Calculated properties

According to r2SCAN, triclinic Bi2 Ga1 Mg4 (P1, no. 1) has a bismuth 6p occupation number per atom of 4.2 and an occupied Bi 6p band center relative to the Fermi level of -2.76 eV.
At the r2SCAN+rVV10 level, triclinic C$_{13}$H$_8$Br$_3$NO (P$\bar{1}$, no. 2) shows a nitrogen 2p occupation number per atom of 3.5, an occupied N 2p band centre relative to the VBM of -4.32 eV, a bromine 4p occupation number per atom of 5.0 and an occupied Br 4p band centre relative to the VBM of -2.63 eV.